Computed values

DFT-PBE predicts that laurite (ruthenium disulfide) (initial structure: P1) (remark: doubtful: it includes the strain energy of another functional's geometry) has an energy relative to the pyrite phase of -0.040 meV atom⁻¹.